First-principles data

formula & space group & method & result \\
\hline
Ba2Al2S5 & C2/c & r2SCAN+rVV10 & C44 20.0 GPa; C55 21.7 GPa; C66 26.6 GPa; C15 -9.0 GPa; C25 2.1 GPa; C35 -2.3 GPa \\
C16H6CuN8 & P-1 & r2SCAN+rVV10 & C11 19.5 GPa; C12 10.2 GPa; C13 9.6 GPa; C22 28.1 GPa; C23 7.8 GPa; C33 17.1 GPa \\
BaMg$_2$As$_2$O$_8$ & R-3 & DFT (r2SCAN) & C11 192 GPa; C12 61.5 GPa; C13 35.0 GPa; C33 56.6 GPa; C44 45.2 GPa; C14 -6.0 GPa \\
CaSiO$_3$ & C2/c & DFT (r2SCAN) & C44 63.3 GPa; C55 27.5 GPa; C66 60.3 GPa; C15 29.8 GPa; C25 9.0 GPa; C35 49.1 GPa \\